Simulation summary

- NiBe₁₆Si₁₆As₃₂ [P1]: hybrid DFT (HSE06) bandgap calculated with spin–orbit coupling (SOC) 1.21 eV
- NaSr7O7F [P213]: DFT (PBEsol) bandgap calculated with spin–orbit coupling (SOC) 3.62 eV
- Li₈Sr₃Ca₃CuP₃N₁₂ [P2₁]: hybrid DFT (HSE06) bandgap calculated with spin–orbit coupling (SOC) 3.29 eV, D_calc 3.42 g/cm³, energy above the lowest-energy combination of other phases 25 meV/atom
- Ba4Mo3O12(SeO3) [P1]: hybrid DFT (HSE06) bandgap calculated with spin–orbit coupling (SOC) 4.53 eV
- Ti₁₆Ge₇WO₄₈ [P222]: hybrid DFT (HSE06) bandgap calculated with spin–orbit coupling (SOC) 1.34 eV, D_calc 2.59 g/cm³, energy above the lowest-energy combination of other phases 82 meV/atom
- Cu₁₅Al₁₆RhTe₁₆S₁₆ [P1]: B3LYP bandgap calculated with spin–orbit coupling (SOC) 2.16 eV, D_calc 4.36 g/cm³, energy above the lowest-energy combination of other phases 70 meV/atom
- Sb₃₂O₄₇Te [P1]: r²SCANh bandgap calculated with spin–orbit coupling (SOC) 2.92 eV, D_calc 5.42 g/cm³, energy above the lowest-energy combination of other phases 29 meV/atom
- Sr₃PbGa₂Ta₂O₁₂ [R-3]: hybrid DFT (HSE06) bandgap calculated with spin–orbit coupling (SOC) 4.93 eV